DFT results

1. clean TiN (100) facet, tetrakis(dimethylamido)molybdenum adsorbed on a full inhibitor layer of bis(dimethylamino)dimethylsilane (bound by SiMe2(NMe2)2 → SiC4H12N* + C2H6N*; 1.1 per nm²), supercell area 1.78 nm², p_gas = 10 Pa: transition-state theory on r²SCAN+rVV10 (remark: not checked against measurements; its electronic state is in doubt; with estimated vibrations) common logarithm of the fraction of sites occupied by the intact molecule at equilibrium at 250 °C, disregarding reactions -8.2
2. amorphous Si3N4 with 4.3 NH2 and 4.3 NH per nm², tetrakis(dimethylamido)hafnium adsorbed on a full inhibitor layer of acetylacetone (enol) (bound by Hacac + NH2* → C5H7O2* + NH3; 3.4 per nm²), less one molecule per cell,, 1.16 nm² cell, gas at 10 Pa: transition-state theory on r²SCAN+rVV10 (remark: not checked against measurements; one patch of a glass that a learned potential made; the slab has a lower form; with estimated vibrations) common logarithm of the fraction of sites occupied by the intact molecule at equilibrium at 250 °C, disregarding reactions -9.7
3. amorphous Al2O3 with 7.2×10¹⁴ OH/cm², bis(cyclopentadienyl)dihydridomolybdenum adsorbed on a full inhibitor layer of acetic acid (bound by AcOH + OH* → C2H3O2* + H2O; 5.4 per nm²), supercell area 1.11 nm², p_gas = 10 Pa: transition-state theory on rev-vdW-DF2//r²SCAN+rVV10 (remark: not checked against measurements; one patch of a glass that a learned potential made; the reference layer relaxed to a lower form; the slab has a lower form; with estimated vibrations) common logarithm of the fraction of sites occupied by the intact molecule at equilibrium at 250 °C, disregarding reactions -8.7
4. clean W(110) surface, tris(dimethylamino)silane adsorbed on a full inhibitor layer of butanethiol (bound by BuSH → C4H9* + S* + ½ H2; 2.7 per nm²), supercell area 1.48 nm², p_gas = 10 Pa: transition-state theory on rev-vdW-DF2//r²SCAN+rVV10 (remark: not checked against measurements; with estimated vibrations) common logarithm of the fraction of sites occupied by the intact molecule at equilibrium at 250 °C, disregarding reactions -7.4